With scalar-relativistic r2SCAN, we obtain for an isolated system of one neutral fluorine atom and one neutral rhenium atom (lowest unrestricted SCF solution located) a net number of unpaired spins (0.2 Å apart) of 2, a net number of unpaired spins (0.25 Å apart) of 2, a net number of unpaired spins (0.3 Å apart) of 2, a net number of unpaired spins (0.35 Å apart) of 2, a net number of unpaired spins (0.4 Å apart) of 2 and a net number of unpaired spins (0.45 Å apart) of 2.

Calculations on an isolated pair of neutral Cr and Cs atoms (lowest electronic state found, spin-unrestricted) with scalar-relativistic LDA (remark: unlike r2SCAN's) yield a net number of unpaired spins (1.8 Å apart) of 3.

With scalar-relativistic r2SCAN, we obtain for an isolated system of one neutral argon atom and one neutral tungsten atom (lowest unrestricted SCF solution located) a net number of unpaired spins (0.3 Å apart) of 2, a net number of unpaired spins (0.35 Å apart) of 2, a net number of unpaired spins (0.4 Å apart) of 2, a net number of unpaired spins (0.45 Å apart) of 2, a net number of unpaired spins (0.5 Å apart) of 2 and a net number of unpaired spins (0.6 Å apart) of 2.

With scalar-relativistic r2SCAN, we obtain for an isolated system of one neutral nickel atom and one neutral indium atom (lowest unrestricted SCF solution located) a net number of unpaired spins (0.7 Å apart) of 1, a net number of unpaired spins (0.8 Å apart) of 3, a net number of unpaired spins (0.9 Å apart) of 3, a net number of unpaired spins (1 Å apart) of 3, a net number of unpaired spins (1.1 Å apart) of 3 and a net number of unpaired spins (1.2 Å apart) of 1.

With scalar-relativistic r2SCAN, we obtain for an isolated pair of neutral Mg and Au atoms (lowest electronic state found, spin-unrestricted) a net number of unpaired spins (2 Å apart) of 1 and a net number of unpaired spins (2.2 Å apart) of 1.

With scalar-relativistic r2SCAN, we obtain for an isolated pair of neutral Li and Kr atoms (lowest electronic state found, spin-unrestricted) a net number of unpaired spins (0.8 Å apart) of 1, a net number of unpaired spins (0.9 Å apart) of 1, a net number of unpaired spins (1 Å apart) of 1, a net number of unpaired spins (1.1 Å apart) of 1, a net number of unpaired spins (1.2 Å apart) of 1 and a net number of unpaired spins (1.3 Å apart) of 1.

With scalar-relativistic r2SCAN, we obtain for an isolated system of one neutral rhodium atom and one neutral iodine atom (lowest unrestricted SCF solution located) a net number of unpaired spins (0.9 Å apart) of 0.00, a net number of unpaired spins (1 Å apart) of 0.00, a net number of unpaired spins (1.1 Å apart) of 0.00, a net number of unpaired spins (1.2 Å apart) of 0.00, a net number of unpaired spins (1.3 Å apart) of 2 and a net number of unpaired spins (1.4 Å apart) of 2.

With scalar-relativistic r2SCAN, we obtain for an isolated system of one neutral potassium atom and one neutral zirconium atom (lowest unrestricted SCF solution located) a net number of unpaired spins (0.7 Å apart) of 1, a net number of unpaired spins (0.8 Å apart) of 3, a net number of unpaired spins (0.9 Å apart) of 3, a net number of unpaired spins (1 Å apart) of 3, a net number of unpaired spins (1.1 Å apart) of 5 and a net number of unpaired spins (1.2 Å apart) of 5.